Simulation summary

Q: What does r2SCAN meta-GGA give for ScZrSn2 (space group P2/c)?
A: The bulk resistivity times mean free path along the axis where the product is largest is 58.3 ×10⁻¹⁶ Ω m².